Relaxed structures from a DFT study of Nb on Al's site in YAl3N4 (Cm)

They can include metastable forms and reference structures, such as a clean host or a free molecule. Learned potentials proposed many of the starting structures, and made any amorphous part.

A periodic cell (Al26N36NbY9, charge +2), relaxed in r2SCAN with forces of up to 0.24 eV/Å left:
72
Lattice="0 -9.8123 0 9.1326 0 5.0285 -8.6343 -4.9061 5.0669" pbc="T T T"
N 0.153 -4.907 1.348
N 0.162 -8.183 1.368
N 0.161 -1.631 1.369
Al 1.903 -8.169 2.006
Al 1.902 -1.644 2.006
Al 1.861 -4.906 2.079
Al -1.355 -8.121 2.413
Al -1.336 -4.907 2.445
Al -1.356 -1.69 2.415
N -1.203 -9.811 3.444
N 4.731 -8.174 3.407
N -1.202 -6.542 3.449
N 4.721 -4.908 3.425
N -1.203 -3.271 3.448
N 4.73 -1.64 3.407
N -4.673 -9.811 3.93
N 1.304 -8.164 3.943
N 1.304 -1.649 3.945
N -4.638 -6.54 3.963
N 1.303 -4.906 3.96
N -4.638 -3.272 3.964
Al 6.337 -8.183 4.444
Al 6.337 -1.631 4.443
Al -5.525 -11.46 4.468
Nb 0.434 -9.813 4.526
Al -5.527 -8.165 4.469
Al 0.378 -6.478 4.498
Al -5.52 -4.907 4.459
Al 6.331 -4.907 4.458
Al 0.378 -3.334 4.497
Y 3.288 -8.14 5.039
Y 3.239 -4.906 5.046
Y 3.286 -1.672 5.04
Y -8.622 -11.45 5.068
Y -2.786 -9.816 5.053
Y -8.621 -8.177 5.068
Y -2.721 -6.537 5.054
Y -8.627 -4.908 5.067
Y -2.722 -3.277 5.054
N 3.337 -9.812 6.336
N -2.561 -11.435 6.384
N -2.562 -8.194 6.383
N 3.366 -6.536 6.393
N -2.548 -4.907 6.392
N 3.364 -3.276 6.394
N -5.805 -11.442 6.512
N 0.081 -9.815 6.537
N -5.804 -8.183 6.513
N 6.023 -8.18 6.5
N 0.106 -6.545 6.501
N -5.802 -4.907 6.516
N 6.036 -4.904 6.501
N 0.105 -3.27 6.501
N 6.024 -1.632 6.499
Al 5.05 -9.813 7.107
Al 5.067 -6.527 7.136
Al -0.857 -4.907 7.142
Al 5.065 -3.283 7.135
Al -0.89 -11.493 7.169
Al -0.893 -8.132 7.169
Al -4.036 -11.44 7.504
Al 1.954 -9.812 7.549
Al -4.036 -8.186 7.505
Al 1.88 -6.538 7.494
Al -4.024 -4.907 7.501
Al 1.878 -3.274 7.494
N 1.995 -11.452 8.476
N 1.995 -8.172 8.475
N 1.991 -4.906 8.477
N -1.419 -11.453 9.015
N -1.419 -8.171 9.016
N -1.416 -4.906 9.007

A periodic cell (Al26N36NbY9), relaxed in r2SCAN with forces of up to 0.23 eV/Å left:
72
Lattice="0 -9.8123 0 9.1326 0 5.0285 -8.6343 -4.9061 5.0669" pbc="T T T"
Y -0.014 -9.815 0.024
N 0.174 -8.123 1.299
N 0.127 -4.906 1.34
N 0.176 -1.688 1.303
Al 1.861 -8.133 2.045
Al 1.863 -1.677 2.045
Al 1.838 -4.906 2.077
Al -1.327 -8.128 2.385
Al -1.389 -4.904 2.418
Al -1.328 -1.68 2.386
N -1.183 -9.808 3.221
N 4.694 -8.166 3.412
N -1.27 -6.517 3.426
N 4.706 -4.907 3.421
N -1.269 -3.293 3.428
N 4.696 -1.648 3.411
N 1.204 -8.023 3.914
N 1.274 -4.906 3.949
N 1.206 -1.789 3.922
N -4.584 -9.812 3.979
N -4.647 -6.53 3.956
N -4.647 -3.28 3.957
Al -5.491 -11.444 4.488
Al -5.489 -8.181 4.488
Al 6.298 -8.175 4.462
Al 0.333 -6.462 4.466
Al -5.541 -4.906 4.468
Al 6.301 -4.906 4.458
Al 0.333 -3.353 4.471
Al 6.3 -1.636 4.461
Nb 0.503 -9.82 4.612
Y 3.176 -11.401 5.008
Y -2.595 -9.812 4.975
Y 3.17 -8.227 5.004
Y 3.206 -4.906 5.032
Y -2.737 -13.086 5.059
Y -2.735 -6.548 5.056
N -2.553 -11.422 6.377
N 3.45 -9.814 6.415
N -2.551 -8.208 6.378
N 3.334 -6.563 6.359
N -2.58 -4.91 6.403
N 3.335 -3.253 6.361
N -5.801 -11.431 6.514
N -5.8 -8.193 6.515
N 6.038 -8.151 6.479
N 0.085 -6.535 6.523
N -5.838 -4.906 6.531
N 5.99 -4.906 6.471
N 0.083 -3.28 6.523
N 6.038 -1.659 6.479
N 0.17 -9.815 6.681
Al 5.132 -9.81 7.118
Al 5.039 -6.548 7.105
Al 5.039 -3.264 7.106
Al -0.883 -11.478 7.173
Al -0.881 -8.147 7.175
Al -0.882 -4.908 7.16
Al -4.039 -11.428 7.495
Al -4.039 -8.198 7.495
Al 1.882 -6.541 7.495
Al -4.066 -4.906 7.51
Al 1.881 -3.272 7.493
Al 2.009 -9.813 7.558
N 2.042 -11.455 8.491
N 2.044 -8.17 8.492
N 1.973 -4.906 8.485
N -1.448 -11.453 9.017
N -1.448 -8.171 9.018
N -1.446 -4.906 9.019
Y 0.507 -11.418 10.048
Y 0.507 -8.203 10.051

A periodic cell (Al26N36NbY9, atomic moments summing to 1.5 μB), relaxed in r2SCAN with forces of up to 0.21 eV/Å left:
72
Lattice="0 -9.8123 0 9.1326 0 5.0285 -8.6343 -4.9061 5.0669" pbc="T T T"
N 0.151 -8.155 1.305
N 0.138 -4.907 1.338
N 0.154 -1.655 1.309
Al 1.862 -8.136 2.027
Al 1.863 -1.674 2.031
Al 1.849 -4.906 2.067
Al -1.326 -8.16 2.422
Al -1.364 -4.904 2.426
Al -1.325 -1.646 2.424
N -1.196 -9.808 3.357
N 4.711 -8.174 3.398
N -1.244 -6.528 3.42
N 4.698 -4.907 3.424
N -1.242 -3.28 3.42
N 4.713 -1.64 3.396
N 1.314 -8.005 3.866
N 1.281 -4.905 3.935
N 1.315 -1.803 3.876
N -4.629 -9.812 3.952
N 7.174 -6.552 3.962
N -4.635 -6.536 3.961
N -4.636 -3.277 3.961
N 7.175 -3.261 3.963
Al 0.372 -6.486 4.436
Al 0.373 -3.326 4.439
Al -5.509 -11.452 4.481
Al -5.51 -8.173 4.481
Al 6.303 -8.186 4.46
Al -5.529 -4.907 4.465
Al 6.299 -4.907 4.463
Al 6.305 -1.626 4.459
Nb 0.57 -9.811 4.673
Y -2.682 -9.813 4.998
Y 3.215 -8.175 5.009
Y -2.715 -6.546 5.047
Y 3.194 -4.91 5.036
Y -2.716 -3.272 5.047
Y 3.221 -1.642 5.011
N -2.568 -11.428 6.379
N 3.338 -9.815 6.38
N -2.568 -8.201 6.38
N 3.351 -6.549 6.374
N -2.568 -4.908 6.387
N 3.352 -3.27 6.375
N -5.801 -11.43 6.495
N -5.8 -8.194 6.495
N 6.014 -8.176 6.485
N 0.085 -6.545 6.512
N -5.827 -4.906 6.511
N 6.007 -4.906 6.484
N 0.086 -3.27 6.512
N 6.015 -1.635 6.486
N 0.085 -9.815 6.723
Al 5.054 -9.812 7.105
Al 5.052 -6.543 7.118
Al -0.875 -4.906 7.147
Al 5.053 -3.268 7.119
Al -0.905 -11.482 7.188
Al -0.906 -8.145 7.188
Al -4.049 -11.436 7.491
Al -4.049 -8.191 7.491
Al 1.878 -6.547 7.486
Al -4.056 -4.906 7.492
Al 1.879 -3.269 7.486
Al 1.937 -9.814 7.567
N 2.018 -11.463 8.496
N 2.018 -8.165 8.496
N 1.991 -4.908 8.465
N -1.434 -4.906 9.013
Y 0.493 -11.431 10.069
Y 0.494 -8.191 10.073
Y 0.503 -4.907 10.085

A periodic cell (Al26N36NbY9, charge -2), relaxed in r2SCAN with forces of up to 0.25 eV/Å left:
72
Lattice="0 -9.8123 0 9.1326 0 5.0285 -8.6343 -4.9061 5.0669" pbc="T T T"
Y -0.049 -9.816 0.067
N 0.163 -8.123 1.328
N 0.122 -4.906 1.285
N 0.162 -1.693 1.326
Al 1.863 -8.139 2.085
Al 1.818 -4.905 2.058
Al 1.861 -1.668 2.083
Al -3.714 -9.817 2.202
Al -1.418 -8.098 2.308
Al -1.419 -1.717 2.305
Al -1.363 -4.906 2.402
N -1.806 -9.813 2.83
N 4.669 -8.173 3.4
N -1.246 -6.529 3.388
N 4.69 -4.904 3.445
N -1.248 -3.285 3.388
N 4.668 -1.633 3.398
N 1.369 -8.057 3.911
N 1.216 -4.903 3.914
N 1.361 -1.749 3.909
N -4.612 -6.521 3.964
N -4.616 -3.291 3.964
N -4.496 -9.812 4.119
Al 6.278 -8.148 4.432
Al 0.372 -6.556 4.412
Al 0.368 -3.257 4.414
Al 6.277 -1.664 4.431
Al -5.429 -11.42 4.518
Al -5.427 -8.203 4.52
Al -5.527 -4.907 4.497
Al 6.302 -4.905 4.46
Y -2.693 -13.059 5.046
Y -2.369 -9.81 4.985
Nb 0.626 -9.813 4.961
Y -2.691 -6.561 5.048
Y 3.134 -4.914 4.992
Y 3.275 -11.387 5.146
Y 3.278 -8.247 5.149
N -2.601 -11.433 6.41
N -2.601 -8.19 6.411
N 5.988 -8.008 6.355
N 3.316 -6.501 6.383
N -2.575 -4.903 6.385
N 3.312 -3.321 6.382
N 5.99 -1.813 6.352
N -5.824 -11.432 6.525
N -5.824 -8.191 6.526
N 0.087 -6.538 6.544
N -5.836 -4.904 6.513
N 6.008 -4.907 6.479
N 0.087 -3.273 6.544
N 3.688 -9.822 6.561
N 0.123 -9.812 6.854
Al 5.035 -6.503 7.091
Al 5.032 -3.312 7.09
Al -0.915 -11.489 7.171
Al -0.915 -8.134 7.171
Al -0.881 -4.905 7.158
Al -4.085 -11.428 7.498
Al 2.131 -9.815 7.549
Al -4.084 -8.193 7.496
Al 1.879 -6.535 7.518
Al -4.076 -4.904 7.493
Al 1.877 -3.279 7.518
N 2.103 -11.46 8.506
N 2.108 -8.168 8.504
N 1.962 -4.908 8.537
N -1.44 -11.449 9.009
N -1.441 -8.174 9.009
N -1.459 -4.906 9.014
Y 0.528 -11.44 10.021
Y 0.53 -8.185 10.017

A periodic cell (Al26N36NbY9, charge -2, atomic moments summing to 1.3 μB), relaxed in r2SCAN with forces of up to 0.25 eV/Å left:
72
Lattice="0 -9.8123 0 9.1326 0 5.0285 -8.6343 -4.9061 5.0669" pbc="T T T"
Y -0.047 -9.814 0.081
N 0.165 -8.117 1.339
N 0.121 -4.906 1.296
N 0.165 -1.697 1.337
Al 1.871 -8.129 2.083
Al 1.822 -4.904 2.056
Al 1.868 -1.679 2.081
Al -3.703 -9.816 2.222
Al -1.417 -8.096 2.314
Al -1.418 -1.718 2.313
Al -1.361 -4.906 2.416
N -1.804 -9.813 2.863
N 4.679 -8.171 3.397
N -1.246 -6.533 3.41
N 4.709 -4.906 3.428
N -1.247 -3.28 3.411
N 4.678 -1.639 3.396
N 1.371 -8.021 3.922
N 1.225 -4.903 3.917
N 1.362 -1.784 3.921
N -4.631 -6.52 3.96
N -4.634 -3.291 3.96
N -4.485 -9.811 4.141
Al 6.287 -8.149 4.436
Al 0.372 -6.526 4.439
Al 0.37 -3.284 4.441
Al 6.286 -1.665 4.435
Al -5.444 -11.41 4.491
Al -5.445 -8.213 4.491
Al -5.546 -4.906 4.488
Al 6.309 -4.907 4.464
Nb 0.752 -9.809 4.834
Y -2.718 -13.079 5.045
Y -2.392 -9.814 5.013
Y -2.715 -6.546 5.046
Y 3.149 -4.91 4.981
Y 3.305 -11.37 5.167
Y 3.311 -8.26 5.172
N -2.586 -11.452 6.394
N -2.587 -8.176 6.394
N 5.996 -8.003 6.361
N 3.314 -6.489 6.383
N -2.583 -4.906 6.394
N 3.312 -3.328 6.382
N 5.996 -1.814 6.359
N -5.82 -11.428 6.518
N -5.819 -8.193 6.518
N 0.077 -6.539 6.533
N -5.842 -4.905 6.518
N 6.011 -4.906 6.487
N 0.077 -3.275 6.533
N 3.711 -9.819 6.599
N 0.032 -9.814 6.832
Al 5.03 -6.499 7.093
Al 5.027 -3.315 7.092
Al -0.912 -11.47 7.191
Al -0.913 -8.156 7.189
Al -0.886 -4.907 7.16
Al -4.071 -11.433 7.487
Al 2.038 -9.814 7.459
Al -4.071 -8.192 7.487
Al 1.87 -6.537 7.507
Al -4.082 -4.905 7.502
Al 1.868 -3.277 7.508
N 2.084 -11.45 8.479
N 2.086 -8.176 8.477
N 1.943 -4.907 8.532
N -1.436 -11.451 9.023
N -1.438 -8.174 9.021
N -1.452 -4.907 9.02
Y 0.538 -11.437 10.023
Y 0.538 -8.188 10.021

A periodic cell (Al26N36NbY9, charge -4), relaxed in r2SCAN with forces of up to 0.21 eV/Å left:
72
Lattice="0 -9.8123 0 9.1326 0 5.0285 -8.6343 -4.9061 5.0669" pbc="T T T"
N 0.145 -8.178 1.137
N 0.123 -4.856 1.166
N 0.158 -1.678 1.26
Al 1.868 -8.223 1.899
Al 1.811 -4.911 1.964
Al 1.851 -1.668 2.057
Al -3.732 -9.802 2.21
Al -1.436 -8.135 2.156
Al -1.389 -4.897 2.261
Al -1.405 -1.679 2.278
N -1.775 -9.789 2.873
N -1.279 -6.537 3.122
N -1.255 -3.301 3.313
N 4.597 -8.173 3.401
N 4.615 -1.642 3.449
N 4.576 -4.953 3.464
N 1.38 -8.191 3.645
N 1.179 -4.979 3.808
N 1.336 -1.758 3.884
N -4.49 -6.542 4.009
N 7.11 -6.538 3.976
N -4.503 -3.273 3.989
N 7.011 -3.336 4.012
N -4.456 -9.824 4.11
N 6.987 -9.761 4.09
Al 0.327 -6.747 4.108
Al 0.393 -3.294 4.2
Al -5.378 -11.428 4.506
Al 6.174 -8.125 4.483
Al -5.386 -4.914 4.547
Al 6.192 -4.936 4.494
Al 6.206 -1.674 4.497
Al -5.342 -8.212 4.599
Y -2.395 -9.794 5.024
Nb 0.512 -9.624 5.006
Y -2.48 -6.616 5.011
Y 3.03 -4.937 5.032
Y 3.181 -11.359 5.137
Y 3.136 -8.237 5.129
Y -2.583 -3.285 5.079
N -5.835 -11.454 6.443
N -2.623 -11.449 6.422
N 5.927 -8.02 6.376
N 3.281 -6.51 6.434
N -2.543 -4.975 6.41
N 3.313 -3.306 6.37
N 5.974 -1.789 6.414
N 3.674 -9.795 6.53
N -2.637 -8.179 6.456
N -5.76 -4.946 6.485
N 5.94 -4.908 6.474
N -5.796 -8.202 6.551
N 0.07 -13.134 6.777
N 0.124 -9.818 6.953
Al 5.022 -6.517 7.127
Al 5.027 -3.302 7.104
Al -0.942 -11.496 7.217
Al -0.932 -8.074 7.249
Al -0.942 -4.936 7.367
Al -4.14 -11.456 7.488
Al -4.06 -4.929 7.521
Al 2.16 -9.773 7.579
Al -4.102 -8.199 7.551
N 0.086 -6.502 7.646
Al 1.925 -3.286 7.574
Al 1.955 -6.539 7.716
N 2.175 -11.446 8.492
N 2.244 -8.207 8.616
N 2.18 -4.848 8.605
Y 0.518 -11.419 9.927
Y 0.455 -8.125 9.862
Y 0.438 -4.978 9.951

A periodic cell (Al26N36NbY9, charge -4, atomic moments summing to 1.3 μB), relaxed in r2SCAN with forces of up to 0.19 eV/Å left:
72
Lattice="0 -9.8123 0 9.1326 0 5.0285 -8.6343 -4.9061 5.0669" pbc="T T T"
N 0.16 -8.181 1.193
N 0.118 -4.834 1.181
N 0.153 -1.696 1.273
Al 1.886 -8.187 1.943
Al 1.802 -4.884 1.983
Al 1.839 -1.673 2.07
Al -3.73 -9.824 2.232
Al -1.457 -8.135 2.156
Al -1.395 -4.869 2.273
Al -1.417 -1.699 2.283
N -1.796 -9.8 2.853
N -1.31 -6.524 3.094
N 4.638 -8.168 3.369
N -1.258 -3.288 3.362
N 4.595 -4.956 3.459
N 4.617 -1.635 3.454
N 1.442 -8.08 3.719
N 1.167 -4.948 3.827
N 1.29 -1.734 3.92
N -4.513 -6.538 4.009
N 7.141 -6.548 3.992
N -4.539 -3.278 3.983
N 7.011 -3.333 4.018
N -4.425 -9.828 4.14
N 7.027 -9.767 4.068
Al 0.287 -6.694 4.094
Al 0.367 -3.302 4.344
Al -5.396 -11.414 4.483
Al 6.207 -8.131 4.462
Al -5.42 -4.914 4.544
Al 6.204 -4.939 4.499
Al 6.215 -1.677 4.494
Al -5.351 -8.228 4.58
Nb 0.675 -9.684 4.859
Y -2.338 -9.762 5.032
Y -2.495 -6.604 5.011
Y 3.036 -4.963 5.016
Y -2.633 -3.284 5.086
Y 3.209 -11.38 5.171
Y 3.258 -8.253 5.157
N -5.834 -11.434 6.442
N -2.587 -11.429 6.403
N 5.911 -8.028 6.354
N 3.284 -6.515 6.44
N -2.55 -4.974 6.41
N 3.306 -3.346 6.366
N 5.971 -1.809 6.41
N -2.65 -8.164 6.452
N -5.783 -4.937 6.501
N 5.941 -4.908 6.476
N 3.683 -9.833 6.574
N -5.803 -8.188 6.562
N 0.07 -3.314 6.643
N 0.047 -9.811 6.966
Al 5.026 -6.514 7.131
Al 5.017 -3.317 7.1
Al -0.923 -11.457 7.236
Al -0.945 -8.128 7.253
Al -0.926 -4.955 7.329
Al -4.114 -11.441 7.467
Al 2.049 -9.793 7.498
Al -4.065 -4.934 7.518
Al -4.102 -8.194 7.554
N 0.086 -6.537 7.561
Al 1.911 -3.294 7.552
Al 1.949 -6.554 7.708
N 2.143 -11.461 8.474
N 2.233 -8.233 8.589
N 2.138 -4.854 8.601
Y 0.459 -8.127 9.848
Y 0.54 -11.419 9.968
Y 0.443 -4.973 9.998

A periodic cell (Al26N36NbY9, charge -3, atomic moments summing to 0.8 μB), relaxed in r2SCAN with forces of up to 0.18 eV/Å left:
72
Lattice="0 -9.8123 0 9.1326 0 5.0285 -8.6343 -4.9061 5.0669" pbc="T T T"
Y -0.036 -9.812 0.063
N 0.164 -8.117 1.33
N 0.116 -4.905 1.281
N 0.167 -1.697 1.327
Al 1.866 -8.127 2.103
Al 1.81 -4.905 2.058
Al 1.865 -1.683 2.104
Al -3.708 -9.814 2.226
Al -1.423 -8.096 2.303
Al -1.42 -1.723 2.301
Al -1.37 -4.908 2.399
N -1.81 -9.816 2.821
N 4.677 -8.176 3.396
N -1.257 -6.529 3.385
N 4.684 -4.908 3.445
N -1.257 -3.29 3.385
N 4.676 -1.637 3.393
N 1.396 -8.016 3.914
N 1.183 -4.902 3.912
N 1.394 -1.791 3.915
N 7.176 -9.811 3.958
N -4.613 -6.52 3.968
N -4.614 -3.289 3.967
N -4.457 -9.813 4.136
Al 6.28 -8.141 4.436
Al 0.366 -6.564 4.41
Al 0.365 -3.246 4.412
Al 6.278 -1.668 4.436
Al -5.424 -11.403 4.506
Al -5.422 -8.221 4.506
Al -5.528 -4.905 4.5
Al 6.297 -4.904 4.462
Nb 0.742 -9.811 4.913
Y -2.315 -9.81 5.002
Y 3.115 -4.909 4.982
Y -2.686 -13.063 5.051
Y -2.685 -6.562 5.052
Y 3.297 -11.378 5.155
Y 3.295 -8.255 5.158
N -2.61 -11.435 6.406
N -2.611 -8.192 6.409
N 5.988 -7.994 6.355
N 3.311 -6.487 6.389
N -2.579 -4.905 6.393
N 3.31 -3.331 6.389
N 5.99 -1.82 6.354
N -5.828 -11.427 6.519
N -5.827 -8.197 6.517
N -5.844 -4.906 6.513
N 6.004 -4.908 6.478
N 3.705 -9.818 6.589
N 0.079 -6.537 6.556
N 0.078 -3.273 6.556
N 0.051 -9.809 6.879
Al 5.028 -6.498 7.093
Al 5.028 -3.316 7.09
Al -0.921 -11.453 7.17
Al -0.921 -8.167 7.171
Al -0.882 -4.905 7.166
Al -4.09 -11.432 7.492
Al 2.048 -9.816 7.465
Al -4.09 -8.196 7.493
Al 1.875 -6.547 7.521
Al -4.086 -4.907 7.5
Al 1.873 -3.27 7.519
N 2.111 -11.454 8.499
N 2.114 -8.176 8.499
N 1.965 -4.908 8.537
N -1.45 -11.449 9.012
N -1.453 -8.17 9.011
Y 0.532 -11.437 10.005
Y 0.531 -8.188 10

A periodic cell (Al26N36NbY9, charge -3, atomic moments summing to 1.8 μB), relaxed in r2SCAN with forces of up to 0.21 eV/Å left:
72
Lattice="0 -9.8123 0 9.1326 0 5.0285 -8.6343 -4.9061 5.0669" pbc="T T T"
Y -0.042 -9.811 0.063
N 0.164 -8.108 1.316
N 0.119 -4.904 1.276
N 0.166 -1.701 1.317
Al 1.871 -8.123 2.074
Al 1.813 -4.904 2.052
Al 1.871 -1.687 2.076
Al -3.712 -9.812 2.231
Al -1.417 -8.094 2.304
Al -1.416 -1.719 2.303
Al -1.357 -4.905 2.406
N -1.794 -9.813 2.845
N 4.67 -8.181 3.398
N -1.244 -6.527 3.388
N 4.686 -4.908 3.442
N -1.245 -3.283 3.39
N 4.668 -1.635 3.399
N 1.403 -8.008 3.891
N 1.194 -4.902 3.91
N 1.404 -1.8 3.894
N 7.168 -9.813 3.965
N 7.17 -6.554 3.964
N -4.609 -6.522 3.967
N -4.608 -3.291 3.967
N 7.167 -3.258 3.962
N -4.46 -9.813 4.137
Al 6.27 -8.149 4.446
Al 0.373 -6.558 4.429
Al 0.374 -3.25 4.433
Al 6.269 -1.665 4.445
Al -5.427 -11.406 4.49
Al -5.427 -8.221 4.491
Al -5.523 -4.906 4.497
Al 6.295 -4.906 4.465
Nb 0.715 -9.81 4.793
Y -2.348 -9.814 5.029
Y -2.685 -6.562 5.05
Y 3.119 -4.907 4.978
Y -2.686 -13.069 5.051
Y 3.3 -11.382 5.172
Y 3.299 -8.243 5.17
N -2.602 -11.448 6.417
N -2.604 -8.182 6.418
N 5.989 -8.005 6.369
N 3.319 -6.478 6.393
N -2.581 -4.91 6.393
N 3.32 -3.338 6.393
N 5.99 -1.808 6.368
N -5.822 -11.426 6.51
N -5.821 -8.197 6.509
N -5.842 -4.906 6.505
N 6.013 -4.907 6.484
N 3.695 -9.813 6.599
N 0.079 -6.526 6.56
N 0.079 -3.288 6.561
N 0.023 -9.812 6.95
Al 5.036 -6.496 7.096
Al 5.037 -3.318 7.096
Al -0.908 -11.45 7.186
Al -0.909 -8.175 7.184
Al -0.888 -4.908 7.173
Al 1.996 -9.814 7.438
Al -4.085 -11.434 7.495
Al -4.086 -8.193 7.495
Al 1.874 -6.538 7.516
Al -4.085 -4.909 7.5
Al 1.874 -3.278 7.515
N 2.109 -11.459 8.481
N 2.109 -8.171 8.483
N 1.968 -4.908 8.542
Y 0.529 -11.427 9.987
Y 0.527 -8.194 9.987

A periodic cell (Al26N36NbY9, charge -1, atomic moments summing to 0.7 μB), relaxed in r2SCAN with forces of up to 0.23 eV/Å left:
72
Lattice="0 -9.8123 0 9.1326 0 5.0285 -8.6343 -4.9061 5.0669" pbc="T T T"
Y -0.049 -9.813 0.076
N 0.163 -8.126 1.348
N 0.124 -4.906 1.305
N 0.163 -1.686 1.347
Al 1.869 -8.143 2.081
Al 1.829 -4.905 2.061
Al 1.866 -1.665 2.082
Al -3.719 -9.815 2.188
Al -1.423 -8.097 2.318
Al -1.422 -1.715 2.317
Al -1.362 -4.906 2.421
N -1.805 -9.813 2.873
N 4.68 -8.168 3.397
N -1.243 -6.535 3.414
N 4.713 -4.906 3.426
N -1.243 -3.278 3.415
N 4.679 -1.642 3.395
N 1.34 -8.064 3.932
N 1.241 -4.903 3.922
N 1.33 -1.738 3.935
N -4.632 -6.52 3.96
N -4.635 -3.291 3.96
N -4.544 -9.811 4.107
Al 6.291 -8.151 4.431
Al 0.373 -6.522 4.438
Al 0.371 -3.289 4.44
Al 6.291 -1.664 4.43
Al -5.45 -11.433 4.516
Al -5.451 -8.19 4.516
Al -5.544 -4.906 4.492
Al 6.313 -4.907 4.459
Nb 0.648 -9.805 4.866
Y -2.719 -13.078 5.044
Y -2.483 -9.812 4.985
Y -2.716 -6.549 5.046
Y 3.167 -4.911 4.989
Y 3.294 -11.386 5.134
Y 3.297 -8.246 5.139
N -2.568 -11.439 6.39
N -2.569 -8.189 6.392
N 5.99 -8.014 6.358
N 3.315 -6.504 6.378
N -2.575 -4.907 6.392
N 3.313 -3.314 6.377
N 5.992 -1.802 6.356
N -5.819 -11.437 6.528
N 3.678 -9.821 6.55
N -5.819 -8.185 6.529
N 0.089 -6.541 6.526
N -5.835 -4.905 6.524
N 6.012 -4.906 6.482
N 0.089 -3.274 6.526
N 0.123 -9.815 6.766
Al 5.032 -6.503 7.092
Al 5.03 -3.31 7.091
Al -0.898 -11.495 7.181
Al -0.899 -8.133 7.181
Al -0.879 -4.907 7.156
Al -4.06 -11.43 7.488
Al -4.061 -8.195 7.489
Al 1.875 -6.529 7.511
Al -4.069 -4.905 7.499
Al 1.874 -3.284 7.512
Al 2.145 -9.814 7.571
N 2.081 -11.461 8.496
N 2.083 -8.166 8.495
N 1.948 -4.908 8.53
N -1.427 -11.448 9.008
N -1.427 -8.178 9.008
N -1.45 -4.907 9.012
Y 0.53 -11.445 10.044
Y 0.531 -8.179 10.043

A periodic cell (Al26N36NbY9, charge -1, atomic moments summing to 2.1 μB), relaxed in r2SCAN with forces of up to 0.25 eV/Å left:
72
Lattice="0 -9.8123 0 9.1326 0 5.0285 -8.6343 -4.9061 5.0669" pbc="T T T"
N 0.166 -8.144 1.298
N 0.141 -4.907 1.322
N 0.167 -1.671 1.296
Al 1.872 -8.131 2.038
Al 1.871 -1.682 2.039
Al 1.85 -4.906 2.059
Al -1.324 -8.156 2.409
Al -1.353 -4.907 2.422
Al -1.323 -1.659 2.409
N -1.311 -9.813 3.279
N 4.689 -8.181 3.425
N -1.228 -6.529 3.42
N 4.706 -4.907 3.416
N -1.229 -3.287 3.421
N 4.688 -1.633 3.426
N 1.334 -8.005 3.859
N 1.274 -4.904 3.926
N 1.329 -1.803 3.859
N -4.547 -9.812 4.026
N 7.171 -6.556 3.976
N -4.626 -6.532 3.957
N -4.627 -3.279 3.957
N 7.169 -3.253 3.976
Al 0.39 -6.498 4.427
Al 0.389 -3.313 4.429
Al -5.481 -11.432 4.473
Al -5.481 -8.192 4.474
Al 6.293 -8.179 4.475
Al -5.523 -4.906 4.471
Al 6.3 -4.906 4.466
Al 6.292 -1.631 4.476
Nb 0.6 -9.809 4.667
Y -2.705 -6.541 5.043
Y 3.195 -4.908 5.011
Y -2.707 -3.273 5.043
Y 9.127 -0.001 5.028
Y 3.214 -11.409 5.083
Y -2.599 -9.813 5.058
Y 3.217 -8.219 5.085
N -2.581 -11.466 6.406
N -2.581 -8.16 6.406
N 3.354 -6.526 6.378
N -2.577 -4.907 6.397
N 3.354 -3.29 6.377
N -5.804 -11.431 6.49
N 3.511 -9.815 6.491
N -5.802 -8.194 6.492
N 6.045 -8.143 6.478
N 0.09 -6.545 6.52
N -5.826 -4.906 6.506
N 6.016 -4.906 6.487
N 0.09 -3.267 6.521
N 6.045 -1.67 6.478
N 0.022 -9.812 6.795
Al 5.06 -6.54 7.111
Al -0.877 -4.906 7.148
Al 5.06 -3.272 7.111
Al -0.912 -11.47 7.203
Al 5.192 -9.813 7.178
Al -0.913 -8.153 7.203
Al -4.066 -11.451 7.503
Al 1.924 -9.813 7.47
Al -4.066 -8.176 7.504
Al 1.887 -6.545 7.495
Al -4.066 -4.907 7.51
Al 1.887 -3.27 7.495
N 2.048 -11.452 8.476
N 2.049 -8.175 8.476
N 1.99 -4.907 8.482
N -1.444 -4.905 9.014
Y 0.512 -11.433 10.04
Y 0.51 -8.195 10.039

A periodic cell (Al26N36NbY9, charge +1, atomic moments summing to 0.8 μB), relaxed in r2SCAN with forces of up to 0.23 eV/Å left:
72
Lattice="0 -9.8123 0 9.1326 0 5.0285 -8.6343 -4.9061 5.0669" pbc="T T T"
N 0.17 -8.157 1.33
N 0.144 -4.907 1.34
N 0.168 -1.656 1.33
Al 1.885 -8.149 2.025
Al 1.883 -1.664 2.025
Al 1.853 -4.907 2.072
Al -1.34 -8.131 2.396
Al -1.358 -4.906 2.427
Al -1.342 -1.679 2.397
N -1.198 -9.81 3.33
N 4.72 -8.17 3.404
N -1.234 -6.531 3.43
N 4.714 -4.908 3.421
N -1.235 -3.281 3.429
N 4.719 -1.644 3.403
N -4.634 -9.812 3.94
N 1.267 -8.074 3.931
N 1.292 -4.905 3.948
N 1.267 -1.738 3.933
N -4.635 -6.535 3.958
N -4.636 -3.276 3.958
Al 6.326 -8.18 4.448
Al 6.324 -1.632 4.448
Al -5.505 -11.453 4.473
Al -5.506 -8.172 4.473
Al 0.361 -6.472 4.476
Al -5.523 -4.907 4.46
Al 6.318 -4.907 4.455
Al 0.36 -3.341 4.475
Nb 0.454 -9.812 4.552
Y -2.703 -9.813 5.003
Y 3.24 -8.156 5.014
Y 3.223 -4.908 5.036
Y 3.238 -1.654 5.015
Y -2.721 -6.543 5.054
Y -8.627 -4.906 5.069
Y -2.721 -3.273 5.054
N 3.364 -9.81 6.349
N -2.55 -11.424 6.376
N -2.551 -8.205 6.377
N 3.359 -6.547 6.375
N -2.557 -4.909 6.394
N 3.358 -3.266 6.376
N -5.798 -11.437 6.508
N -5.798 -8.188 6.507
N 6.027 -8.172 6.483
N 0.099 -6.54 6.509
N -5.816 -4.907 6.527
N 6.017 -4.906 6.482
N 0.099 -3.275 6.508
N 6.026 -1.639 6.484
N 0.137 -9.815 6.632
Al 5.067 -9.811 7.098
Al 5.061 -6.537 7.12
Al -0.862 -4.907 7.147
Al 5.06 -3.274 7.12
Al -0.879 -11.479 7.169
Al -0.88 -8.147 7.17
Al -4.031 -11.433 7.494
Al 1.96 -9.812 7.546
Al -4.032 -8.194 7.494
Al 1.884 -6.542 7.49
Al -4.037 -4.907 7.5
Al 1.882 -3.272 7.49
N 2.022 -11.455 8.482
N 2.023 -8.17 8.481
N 1.993 -4.907 8.473
N -1.431 -11.453 9.015
N -1.432 -8.172 9.016
N -1.423 -4.906 9.011
Y 0.511 -11.439 10.072
Y 0.512 -8.188 10.072
